compound, space group, method, remark, directional harmonic mean hole mass ⟨1/mh*⟩⁻¹ [m0]
HfZr2GeO8, Amm2, LAK, doubtful, 1.759